First-principles data

When InZn2 (space group I4/mmm) is calculated with optB86b-vdW (remark: doubtful: it includes the strain energy of another functional's geometry), the ΔH_f is 0.1 eV/atom.
We ran hybrid DFT (HSE06) on HfWSSe3 (space group P3m1) (remark: doubtful: it includes the strain energy of another functional's geometry) and found that its ΔH_f is -1.0 eV/atom.
We ran vdW-DF-cx on Ge11Si5 (space group P3m1) (remark: doubtful: it includes the strain energy of another functional's geometry) and found that its ΔH_f is 0.0 eV/atom.
In experiments on PtS (cooperite, P42/mmc), the formation enthalpy is -81.6 kJ/mol. We ran rSCAN on platinum monosulfide (space group R3m) (remark: doubtful: it includes the strain energy of another functional's geometry) and found that its ΔH_f is -0.1 eV/atom.
When Na2Ag2Cl3Br (space group P4/mmm) is calculated with vdW-DF-cx, the ΔH_f is -1.4 eV/atom.
When Y4Sc2C3 (space group C2/m) is calculated with DFT (r2SCAN), the ΔH_f is -0.5 eV/atom.
When TaGe (space group Pnma) is calculated with DFT (r2SCAN), the ΔH_f is -0.1 eV/atom.
We ran DFT (r2SCAN) on Mg2ZrTiN4 (space group P2/m) and found that its ΔH_f is -1.6 eV/atom.